| Formula | Space group | Case | Method | Result |
|---|---|---|---|---|
| HfZr5N3 | Cmmm | (170) facet | r2SCAN | surface energy γ 2.16 J m⁻² |
| SrAu4Cd2 | I4/mmm | (112) facet | r2SCAN | surface energy γ 0.80 J m⁻² |
| TcCo5In2 | I4/mmm | - | r2SCAN | E_f 0.16 eV atom⁻¹ |
| Bi(SO4)F3 | P212121 | - | HSE06+D3 | V/N 14.4 Å³ per atom |